Compound & Space group & System & Theory & Remark & Result \\
\hline
tetragonal InN4Sc2Y & I-4m2 & neutral vacancy on the N sublattice (next to 1 In, 3 Sc and 2 Y), 32-atom cell & PBE & doubtful & total spin moment per cell 0.197 μB; maximum spin magnetic moment on a single atom 0.021 μB \\
(010)-oriented monoclinic Al2GaLi3O6 surface & C2/m & 8.5 Å film & PBE & - & conduction band minimum below the vacuum level 2.55 eV \\
tetragonal HgS4Zn3 & P-4m2 & substitutional Sb impurity at the Hg site, under +1.2% of biaxial strain in the (001) plane (on the ordered crystal's own axes), 1 in 4 & PET-OMat-S (machine-learned potential) & - & energy of substitution 1.28 eV \\
(0001)-oriented rhombohedral Cu3InO2 surface & R-3m & 13.0 Å film & LDA & - & conduction band minimum below the vacuum level 4.23 eV \\
trigonal C3Ta2V & P-3m1 & - & MACE-MPA-0 (machine-learned potential) & - & compression modulus 328 GPa \\
L21 InNi2Ti & - & substitutional Hf impurity at the Ti site, 12.5% Hf & r²SCAN & - & electronic density of states near the Fermi level (within about 0.4 eV) 0.737 states/eV per atom \\
PbSn4Se5 & I4/mmm & - & PET-MAD-S 1.6 (machine-learned potential) & - & formation enthalpy -0.47 eV atom⁻¹ \\
LaPt2Si2 & P4/nmm & - & r²SCAN & - & volume 18.3 Å3/atom \\
monoclinic Li4O6TiZr & C2 & - & PBEsol & - & calculated bandgap 2.95 eV \\
(11-20)-oriented rhombohedral As2BIn surface & R3m & 3.8 Å film & PBEsol & - & average nearest-neighbor distance ⟨dNN⟩ 2.149 Å; slab thickness between the outermost nuclei 2.858 Å; minimum atomic pair distance r_min 1.984 Å \\
tetragonal C5GeSi4 & I-4m2 & substitutional Ga impurity at the Ge site, 1 in 5 & PBE & - & length of lattice vector a 3.135 Å; cell parameter along the c axis 22.25 Å; average bond length at the dopant site (4 nearest neighbors) 2.036 Å; lattice volume change on a per-atom basis 0.308 % \\
triclinic NbS2Se6W3 & P1 & - & PBE+D3(BJ) & - & length of lattice vector a 3.284 Å; cell parameter along the b axis 5.685 Å; cell parameter along the c axis 12.95 Å \\
MoSi2Ti & - & slab cut parallel to the (100) plane, about 8 Å thick (on the ordered crystal's own axes), with Hf for the outermost Ti & r²SCAN & - & electronic density of states near the Fermi level (within about 0.2 eV) 0.571 states/eV per atom \\
(100)-oriented monoclinic InN5Sc4 surface & C2/m & 4.6 Å film & PBEsol & - & surface energy σ 3.38 J m-2 \\
AlB2-type B2Ta & P6/mmm & substitutional W impurity at the Ta site, 1 in 8 & LAK & - & electronic density of states near the Fermi level (within about 0.4 eV) 0.297 states/eV per atom \\
BiSbSe3 & R3m & sheet, 1 layer & PET-OMAD-S+D3(BJ) (machine-learned potential) & - & formation enthalpy -0.20 eV atom⁻¹ \\